| Crystal | Symmetry | Case | Functional | Remark | A_iso(⁷⁵As) [MHz] | Axial hyperfine interaction parameter b for ⁷⁵As (where A∥ = a + 2b) [MHz] |
|---|---|---|---|---|---|---|
| zinc-blende GaAs | F-43m | Te on As's site next to a vacancy of Ga, charge -1, spin 1/2, about Cs symmetry, nucleus: As with 4 Ga at 2.45 to 2.47 Å, 4.05 Å from the atom with the most spin | PBEsol on HSE06 geometries | sensitive to the k-mesh; the isotropic part lacks core polarization; in a test radical the isotropic part was over 25% off the all-electron value | 14.3 | 13.1 |